With DFT (r2SCAN), we obtain for He at a vacancy trap on the O sublattice of RuO<sub>2</sub> (P4<sub>2</sub>/mnm) (He next to 3 Ru and 1 O) (remark: not checked against measurements; run without spin, though r2SCAN would give the crystal moments; it has a very soft mode at the vacancy, so its vibrations are rough) an interstitial He–vacancy binding energy including zero-point energy (positive = attractive) of 1.53 eV.